Computed values

silver zinc tin sulfide (I-42m, #121); HSE; computed lowest direct bandgap 1.381 eV
CdZnSeTe (R3m, #160), at the lattice parameters of HgZnSeTe; HSE; computed lowest direct bandgap 0.850 eV
TaOCl2Br (C2/m); HSE06+D3(BJ); computed lowest direct bandgap 3.826 eV
Al2PAs (Pmc21, #26); TM; computed lowest direct bandgap 1.830 eV
Ba2ZnTe2F2 (P-4m2, #115), applied [001]–[100] shear of +1.12%; GGA-PBEsol; computed lowest direct bandgap 1.511 eV
nitrogen dioxide (P-1, #2); sX-LDA; computed lowest direct bandgap 4.178 eV
CdHgS2 (cadmium mercury sulfide) (R3m, #160); HSE; computed lowest direct bandgap 1.044 eV
InSbS3 (Pmn21), on the lattice of BiSbS3; HSE06+D3(BJ) (remark: doubtful: a control may not isolate what it is meant to, or may not be quite as described); computed lowest direct bandgap 1.376 eV